Simulation summary

Heusler Co2MnSi (Fm-3m) (double counting: fixed, kelvin: 600) was studied in r2SCAN+DMFT at 600 K with a fixed double counting, paramagnetic, where its paramagnet's gap by DMFT equals 0.0 eV, its paramagnet's largest lasting local moment along one axis by DMFT equals 3.23 μB and its largest instantaneous local moment along one axis by DMFT equals 3.45 μB. In the lab, Co2MnSi (full-Heusler, Fm-3m) shows a band gap of 0 eV (metallic, no gap).

Zr2Co2In (P4/mbm) was studied in r2SCAN+DMFT at 600 K with a fixed double counting, paramagnetic, where its paramagnet's gap by DMFT equals 0.0 eV, its mass enhancement by DMFT equals 1.35, its electronic heat capacity coefficient γ by DMFT, per formula unit equals 16.0 mJ/(mol K²), its largest instantaneous local moment along one axis by DMFT equals 1.43 μB and its paramagnet's largest lasting local moment along one axis by DMFT equals 0.30 μB.

MnAl2 (C2/c) (double counting: fixed, bands: pbesol, kelvin: 600) was studied in PBEsol+DMFT at 600 K with a fixed double counting, paramagnetic, where its paramagnet's gap by DMFT equals 0.0 eV, its mass enhancement by DMFT equals 4.64, its electronic heat capacity coefficient γ by DMFT, per formula unit equals 36.4 mJ/(mol K²), its paramagnet's largest lasting local moment along one axis by DMFT equals 1.91 μB and its largest instantaneous local moment along one axis by DMFT equals 2.60 μB.

Within PBEsol+DMFT at 600 K with a fixed double counting, paramagnetic, Zr2FeZn (Fm-3m) (double counting: fixed, bands: pbesol, kelvin: 600) is found to have a paramagnet's gap by DMFT of 0.0 eV, a mass enhancement by DMFT of 1.42, an electronic heat capacity coefficient γ by DMFT, per formula unit of 9.4 mJ/(mol K²), a paramagnet's largest lasting local moment along one axis by DMFT of 0.67 μB and a largest instantaneous local moment along one axis by DMFT of 1.88 μB.